Calculated properties

When MgCdZn2S4 in I-42m is calculated with r²SCAN+rVV10, the net spin moment is 0.00 μB/atom.

When Y3ZrF in Pm-3m is calculated with r²SCAN, with independent particles, the optical constant k of the film at 193 nm is 1.34 and the film refractive index at 193 nm is 0.77.

We ran self-consistent phonons (a learned potential corrected by r²SCAN+rVV10, on DFT's structure as the potential relaxed it when warm) on Pd2Au3In3 in P-62m (temperature: 300) and found that its static frequency of the softest supercell mode at 300 K from SCPH with an r2SCAN-corrected MLIP is 16 cm⁻¹, its static frequency of the softest cell-doubling mode at 300 K (SCPH, r2SCAN-corrected potential) is 16 cm⁻¹, its static frequency of the lowest-lying zone-centre optic mode at 300 K by SCPH with an interatomic potential corrected to the r2SCAN level is 31 cm⁻¹, its SCPH anharmonicity parameter σ at T = 300 K with quantum nuclear motion, using an interatomic potential corrected to the r2SCAN level is 0.32, its equilibrium volume at 300 K (SCPH, r2SCAN-corrected MLIP) is 18.39 Å^3/atom and its SCPH phonon free energy at 300 K using a machine-learned potential corrected to r2SCAN is -64.1 meV atom⁻¹.

We ran r²SCAN with the gap of HSE06, with independent particles on Ni3AlO6 in P2_1/m and found that its optical constant k of the film at 365 nm is 0.56 and its film refractive index at 365 nm is 2.93.